When Al3InN4 [P3m1] is calculated with HSE06, the theoretical largest spacing between adjacent energy levels near the Fermi level is 2.607 eV and the theoretical gap between the highest occupied and lowest unoccupied levels is 2.607 eV.
When the (010) surface of AlNbO4 [Cmmm] (6.5 Å film) is calculated with GGA-PBE, the ionization potential is 7.2 eV.
We ran LDA on the (100) surface plane of FeCo [Cmmm] (d_slab = 4.2 Å) (remark: doubtful) and found that its spin polarization P close to the Fermi level is -78.95 %.
When TiNbO4 [I-4m2] is calculated with GGA-PBE, the magnetization M is 0.1 μB per atom.
When GaPtLi2 [F-43m] is calculated with GGA-PBE, the N(E) within ~0.2 eV of E_F is 0.339 states/eV per atom and the ⟨v_F⟩ is 8.627 10⁵ m/s.
We ran r²SCAN on a substitutional sulfur impurity at the selenium site in cadmium indium selenide (CdIn2Se4) [P-42m] (1 out of 16) and found that its theoretical largest spacing between adjacent energy levels near the Fermi level is 1.348 eV and its theoretical gap between the highest occupied and lowest unoccupied levels is 1.348 eV. Experimentally, undoped CdIn2Se4 (α, P-42m) has a band gap of 1.55 eV (indirect, photoconductivity).
When the (11-20) surface plane of AlAg [R-3m] (d_slab = 8.7 Å) is calculated with r²SCAN, the work function is 4.4 eV.
We ran HSEsol on AlIn2GaTeSe3 [Cm] (remark: doubtful: it includes the strain energy of another functional's geometry) and found that its mixing enthalpy with respect to Cm In3GaTeSe3 and Cm Al3GaTeSe3 is 13.26 meV per atom.
When the (10-10) surface of Ge3Si [P63mc] (3.5 Å film, hydrogen-capped) is calculated with PW91, the ionization potential is 5.0 eV.
We ran GGA-PBEsol on Mn substituting for Os in Os [P63/mmc] (1 in 36) and found that its lattice constant a is 2.721 Å, its lattice constant c is 4.310 Å, its mean distance between the dopant and its 12 nearest neighbours is 2.673 Å and its ΔV/V (per-atom volumes) is -0.602 %.
We ran GGA-PBE on a neutral In-on-Sb antisite (site 3 of 4) in In5AlSb6 [Pmm2] (24-atom cell) (remark: doubtful) and found that its cell spin magnetic moment is 0.161 μB and its highest spin magnetic moment among all atomic sites is 0.034 μB.
We ran GGA-PBEsol on the (10-10) surface plane of Sc2LuN3 [P-3m1] (d_slab = 5.6 Å) and found that its surface energy is 3.4 J m⁻².
We ran rev-vdW-DF2 on a sheet of 3R-MoSe2 [R3m] (1 layer) and found that its ionization potential is 5.5 eV.
We ran PET-MAD-S 1.6 (machine-learned potential) on a neutral silicon-site vacancy (site 1 of 8) in NbTi2HfSi8 [Pm] (24-atom cell, chemical potentials of the pure elements) and found that its formation energy E_f is 0.6 eV.
When the (11-20) surface plane of Pb5SSe2Te2 [R3m] (d_slab = 4.4 Å) is calculated with GGA-PBEsol, the E_vac − E_CBM is 3.4 eV.
We ran vdW-DF on neutral antisite titanium on the tantalum sublattice in TiTa2C3 [Immm] (30-atom cell, chemical potentials of the pure elements) (remark: doubtful: it includes the strain energy of another functional's geometry) and found that its formation energy E_f is -0.8 eV.
We ran SCAN on Al2B2P3N [Pm] and found that its N(E) within ~0.4 eV of E_F is 0.061 states/eV per atom.
We ran r²SCAN on a substitutional cobalt impurity at the nickel site in AlNi2O4 [I41/amd] (1 out of 8) (remark: not the ground state) and found that its cell spin magnetic moment is 1.25 μB and its highest spin magnetic moment among all atomic sites is 1.522 μB.
We ran PBE+D3(BJ) on a two-dimensional (2D) nanosheet of WSSe [R3m] (1 ML) and found that its cleavage energy is 0.6 J m⁻².
When the (001) surface plane of Sn4Ni3 [C2/m] (d_slab = 10.2 Å) is calculated with PW91, the N(E) within ~0.2 eV of E_F is 0.609 states/eV per atom.
We ran PBE+D3(BJ) on the (11-20) surface plane of ZnCdO2 [P3m1] (d_slab = 6.9 Å) (remark: doubtful: it includes the strain energy of another functional's geometry) and found that its surface energy is 1.0 J m⁻².
When TiSiN2S [Cm] is calculated with GGA-PBE, the enthalpy of formation is -1.0 eV atom⁻¹.
When W3Ge2Si4 [C2/m] is calculated with rev-vdW-DF2, the enthalpy of formation is -0.1 eV atom⁻¹.
We ran r²SCAN on the (11-20) surface plane of Mg5S4Se [R3m] (d_slab = 6.0 Å) and found that its ionization potential is 6.2 eV.